At the PET-MAD-S 1.6 (machine-learned potential) level, Au2Mo3Ti3 in R32, No. 155 shows a Hill-averaged shear modulus GH of 76.01 GPa, a polycrystalline Young's modulus (Hill) of 199.6 GPa, an elastic tensor component C11 of 291.5 GPa, an elastic tensor component C12 of 134.7 GPa, an elastic tensor component C13 of 125.0 GPa and an elastic tensor component C33 of 251.5 GPa. At the MACE-MPA-0 (machine-learned potential) level, C2N4NbTa4Zr in Cm, No. 8 shows a Hill-averaged shear modulus GH of 91.09 GPa, a polycrystalline Young's modulus (Hill) of 244.3 GPa, a maximum zone-centre vibrational frequency of the computational cell of 554.4 1/cm, a mixing energy relative to Ta2NbCN2 and Ta2ZrCN2 in the Pm structure of -0.423 meV/atom, a Poisson's ratio from the Hill-averaged bulk and shear moduli of 0.341 and a polycrystalline longitudinal elastic wave velocity vl of 5.752 km/s. At the SevenNet-0 (machine-learned potential) level, GeMoTi in Pmm2, No. 25 shows a Hill-averaged shear modulus GH of 39.05 GPa, a polycrystalline Young's modulus (Hill) of 108.8 GPa, a Poisson's ratio from the Hill-averaged bulk and shear moduli of 0.394, a polycrystalline longitudinal elastic wave velocity vl of 5.400 km/s, a polycrystalline shear wave velocity of 2.263 km/s and an elastic-constant Debye temperature TD of 304.2 K. According to HSE06, GaO4Sr2 in I4/mmm, No. 139 has a Hill-averaged shear modulus GH of 29.60 GPa, a polycrystalline Young's modulus (Hill) of 81.83 GPa, an elastic tensor component C11 of 180.1 GPa, an elastic tensor component C12 of 71.28 GPa, an elastic tensor component C13 of 80.23 GPa and an elastic tensor component C33 of 227.4 GPa. According to PET-OMAD-S (machine-learned potential), S3Sc2 in C2/m, No. 12 has a Hill-averaged shear modulus GH of 40.52 GPa, a polycrystalline Young's modulus (Hill) of 98.64 GPa, a Poisson's ratio from the Hill-averaged bulk and shear moduli of 0.217, a polycrystalline longitudinal elastic wave velocity vl of 6.091 km/s, a polycrystalline shear wave velocity of 3.661 km/s and an elastic-constant Debye temperature TD of 440.9 K. According to PET-OMat-S (machine-learned potential), N3NbTiZr in P312, No. 149 has a Hill-averaged shear modulus GH of 122.1 GPa, a polycrystalline Young's modulus (Hill) of 314.6 GPa, an elastic tensor component C11 of 386.2 GPa, an elastic tensor component C12 of 126.6 GPa, an elastic tensor component C13 of 191.5 GPa and an elastic tensor component C33 of 478.2 GPa. At the PBEsol level, Hg2S3Te2Zn3 in R3m, No. 160 shows a Hill-averaged shear modulus GH of 19.69 GPa, a polycrystalline Young's modulus (Hill) of 52.86 GPa, an elastic tensor component C11 of 79.69 GPa, an elastic tensor component C12 of 43.25 GPa, an elastic tensor component C13 of 37.84 GPa and an elastic tensor component C33 of 108.1 GPa. At the PET-MAD-S 1.6 (machine-learned potential) level, As4Ga3In3Sb2 in P3m1, No. 156 shows a Hill-averaged shear modulus GH of 27.83 GPa, a polycrystalline Young's modulus (Hill) of 71.19 GPa, an elastic tensor component C11 of 92.98 GPa, an elastic tensor component C12 of 34.42 GPa, an elastic tensor component C13 of 29.61 GPa and an elastic tensor component C33 of 110.2 GPa. At the PET-MAD-S 1.6 (machine-learned potential) level, Ag2MgSe4Si in I-4, No. 82 shows a Hill-averaged shear modulus GH of 13.81 GPa, a polycrystalline Young's modulus (Hill) of 37.96 GPa, an elastic tensor component C11 of 63.99 GPa, an elastic tensor component C12 of 46.00 GPa, an elastic tensor component C13 of 43.93 GPa and an elastic tensor component C33 of 59.21 GPa. At the PET-MAD-S 1.6 (machine-learned potential) level, Mg3HgZn4Se8 in P3m1 shows a Hill-averaged shear modulus GH of 21.06 GPa, a polycrystalline Young's modulus (Hill) of 55.74 GPa, an elastic tensor component C11 of 81.32 GPa, an elastic tensor component C12 of 39.55 GPa, an elastic tensor component C13 of 33.30 GPa and an elastic tensor component C33 of 98.98 GPa. According to SevenNet-0 (machine-learned potential), WFe5 in P-62m has a Hill-averaged shear modulus GH of 45.04 GPa, a polycrystalline Young's modulus (Hill) of 124.4 GPa, an elastic tensor component C11 of 266.0 GPa, an elastic tensor component C12 of 199.1 GPa, an elastic tensor component C13 of 99.98 GPa and an elastic tensor component C33 of 253.8 GPa. According to LDA, BrO6PdRb in P312, No. 149 has a Hill-averaged shear modulus GH of 31.08 GPa, a polycrystalline Young's modulus (Hill) of 80.92 GPa, an elastic tensor component C11 of 180.2 GPa, an elastic tensor component C12 of 86.20 GPa and an elastic tensor component C13 of 26.81 GPa. According to r2SCAN, In2SSe2 in Imm2, No. 44 has a Hill-averaged shear modulus GH of 13.20 GPa, a polycrystalline Young's modulus (Hill) of 33.43 GPa, a Poisson's ratio from the Hill-averaged bulk and shear moduli of 0.266, a polycrystalline longitudinal elastic wave velocity vl of 2.936 km/s and a polycrystalline shear wave velocity of 1.657 km/s. According to PBEsol, Pb7Se2Te5 in C2/m, No. 12 has a Hill-averaged shear modulus GH of 27.39 GPa, a polycrystalline Young's modulus (Hill) of 68.69 GPa, a Poisson's ratio from the Hill-averaged bulk and shear moduli of 0.254, a polycrystalline longitudinal elastic wave velocity vl of 3.155 km/s and a polycrystalline shear wave velocity of 1.812 km/s. At the PET-MAD-S 1.6 (machine-learned potential) level, CGe3 in P3m1, No. 156 shows a Hill-averaged shear modulus GH of 59.11 GPa, a polycrystalline Young's modulus (Hill) of 146.9 GPa, an elastic tensor component C11 of 164.6 GPa, an elastic tensor component C12 of 49.74 GPa, an elastic tensor component C13 of 50.16 GPa and an elastic tensor component C33 of 236.7 GPa. According to LDA, InO6SbTe in P312, No. 149 (remark: doubtful: it relaxed to a cell whose proportions differ from the given one's by over 8%) has a Hill-averaged shear modulus GH of 25.79 GPa, a polycrystalline Young's modulus (Hill) of 67.95 GPa, an elastic tensor component C11 of 185.7 GPa, an elastic tensor component C12 of 103.2 GPa, an elastic tensor component C13 of 36.47 GPa and an elastic tensor component C33 of 39.34 GPa. At the PET-MAD-S 1.6+D3(BJ) (machine-learned potential) level, LiNbIrTl in F-43m shows a Hill-averaged shear modulus GH of 42.45 GPa, a polycrystalline Young's modulus (Hill) of 117.6 GPa, an elastic tensor component C11 of 198.0 GPa, an elastic tensor component C12 of 156.5 GPa, an elastic tensor component C44 of 68.23 GPa and a Poisson's ratio from the Hill-averaged bulk and shear moduli of 0.385. At the PET-MAD-S 1.6 (machine-learned potential) level, AlCl2F4Tl in C2/m, No. 12 shows a Hill-averaged shear modulus GH of 25.34 GPa, a polycrystalline Young's modulus (Hill) of 60.81 GPa, a Poisson's ratio from the Hill-averaged bulk and shear moduli of 0.200, a polycrystalline longitudinal elastic wave velocity vl of 3.693 km/s, a polycrystalline shear wave velocity of 2.261 km/s and an elastic-constant Debye temperature TD of 295.9 K. At the PET-OMat-S (machine-learned potential) level, AlIn3N3Sb in Cm, No. 8 shows a Hill-averaged shear modulus GH of 38.74 GPa, a polycrystalline Young's modulus (Hill) of 101.8 GPa, a Poisson's ratio from the Hill-averaged bulk and shear moduli of 0.314, a polycrystalline longitudinal elastic wave velocity vl of 4.842 km/s, a polycrystalline shear wave velocity of 2.522 km/s and an elastic-constant Debye temperature TD of 319.2 K. At the PET-OMat-S (machine-learned potential) level, Ag4Au4BaCa2Sr in C2/m, No. 12 shows a Hill-averaged shear modulus GH of 13.94 GPa, a polycrystalline Young's modulus (Hill) of 37.92 GPa, a maximum zone-centre vibrational frequency of the computational cell of 168.1 1/cm, a mixing energy relative to BaCaAu2Ag2 and SrCaAu2Ag2 in the P-3m1 structure of 2.963 meV/atom, a Poisson's ratio from the Hill-averaged bulk and shear moduli of 0.360 and a polycrystalline longitudinal elastic wave velocity vl of 2.798 km/s. At the SevenNet-l3i5+D3(BJ) (machine-learned potential) level, AuLi2NaO in P4/mmm, No. 123 shows a Hill-averaged shear modulus GH of 26.69 GPa, a polycrystalline Young's modulus (Hill) of 66.57 GPa, an elastic tensor component C11 of 85.87 GPa, an elastic tensor component C12 of 45.73 GPa, an elastic tensor component C13 of 16.42 GPa and an elastic tensor component C33 of 73.85 GPa. According to PET-MAD-S 1.6 (machine-learned potential), GaTi2Zn in P4/mmm, No. 123 has a Hill-averaged shear modulus GH of 66.16 GPa, a polycrystalline Young's modulus (Hill) of 165.6 GPa, an elastic tensor component C11 of 182.3 GPa, an elastic tensor component C12 of 61.93 GPa, an elastic tensor component C13 of 82.88 GPa and an elastic tensor component C33 of 181.2 GPa. According to HISS, YScCS in P-6m2 has a Hill-averaged shear modulus GH of 87.91 GPa, a polycrystalline Young's modulus (Hill) of 214.3 GPa, an elastic tensor component C11 of 244.4 GPa, an elastic tensor component C12 of 76.57 GPa, an elastic tensor component C13 of 56.51 GPa and an elastic tensor component C33 of 277.1 GPa. According to MACE-MPA-0 (machine-learned potential), BaMgTe2 in R3m, No. 160 has a Hill-averaged shear modulus GH of 17.69 GPa, a polycrystalline Young's modulus (Hill) of 45.92 GPa, an elastic tensor component C11 of 58.14 GPa, an elastic tensor component C12 of 28.67 GPa, an elastic tensor component C13 of 22.57 GPa and an elastic tensor component C33 of 77.99 GPa. At the r2SCAN level, As2Mg2Sr in C2/m, No. 12 shows a Hill-averaged shear modulus GH of 40.01 GPa, a polycrystalline Young's modulus (Hill) of 95.77 GPa, a maximum zone-centre vibrational frequency of the computational cell of 321.1 1/cm, a Poisson's ratio from the Hill-averaged bulk and shear moduli of 0.197, a polycrystalline longitudinal elastic wave velocity vl of 5.282 km/s and a polycrystalline shear wave velocity of 3.245 km/s. According to PET-OMAD-S (machine-learned potential), AsLi2Mg2P in P-4m2, No. 115 (periodic 1/1 multilayer) has a Hill-averaged shear modulus GH of 36.05 GPa, a polycrystalline Young's modulus (Hill) of 86.26 GPa, a Poisson's ratio from the Hill-averaged bulk and shear moduli of 0.196, a polycrystalline longitudinal elastic wave velocity vl of 6.160 km/s, a polycrystalline shear wave velocity of 3.787 km/s and an elastic-constant Debye temperature TD of 470.1 K. According to PET-OMAD-S (machine-learned potential), Ga4BSb5 in Imm2 has a Hill-averaged shear modulus GH of 30.42 GPa, a polycrystalline Young's modulus (Hill) of 77.00 GPa, a Poisson's ratio from the Hill-averaged bulk and shear moduli of 0.266, a Vickers hardness (empirical model) of 4.593 GPa, a polycrystalline longitudinal elastic wave velocity vl of 4.075 km/s and a polycrystalline shear wave velocity of 2.302 km/s. According to SevenNet-0 (machine-learned potential), Ba3NbO9Sn2 in P-3m1, No. 164 has a Hill-averaged shear modulus GH of 69.73 GPa, a polycrystalline Young's modulus (Hill) of 171.3 GPa, an elastic tensor component C11 of 197.6 GPa, an elastic tensor component C12 of 58.81 GPa, an elastic tensor component C13 of 60.09 GPa and an elastic tensor component C33 of 194.1 GPa. At the PET-OMat-S (machine-learned potential) level, CaYS2 in R-3m shows a Hill-averaged shear modulus GH of 45.55 GPa, a polycrystalline Young's modulus (Hill) of 112.7 GPa, an elastic tensor component C11 of 129.0 GPa, an elastic tensor component C12 of 35.70 GPa, an elastic tensor component C13 of 49.31 GPa and an elastic tensor component C33 of 114.8 GPa. At the SevenNet-0 (machine-learned potential) level, AsSSn2 in R-3m, No. 166 shows a Hill-averaged shear modulus GH of 21.64 GPa, a polycrystalline Young's modulus (Hill) of 55.82 GPa, an elastic tensor component C11 of 74.04 GPa, an elastic tensor component C12 of 28.40 GPa, an elastic tensor component C13 of 35.19 GPa and an elastic tensor component C33 of 55.09 GPa. At the PET-OMAD-S (machine-learned potential) level, SrMg2Sn2 in I4/mmm shows a Hill-averaged shear modulus GH of 19.87 GPa, a polycrystalline Young's modulus (Hill) of 50.94 GPa, an elastic tensor component C11 of 68.07 GPa, an elastic tensor component C12 of 18.15 GPa, an elastic tensor component C13 of 26.94 GPa and an elastic tensor component C33 of 71.47 GPa. At the MACE-MPA-0 (machine-learned potential) level, NaZn2AlSe3S in Cm shows a Hill-averaged shear modulus GH of 16.28 GPa, a polycrystalline Young's modulus (Hill) of 43.65 GPa, a maximum zone-centre vibrational frequency of the computational cell of 395.1 1/cm, a Poisson's ratio from the Hill-averaged bulk and shear moduli of 0.341, a polycrystalline longitudinal elastic wave velocity vl of 4.190 km/s and a polycrystalline shear wave velocity of 2.060 km/s.